Simulation summary

r2SCAN predicts that MnCd2 (space group Immm) has a bulk modulus B of 67 GPa.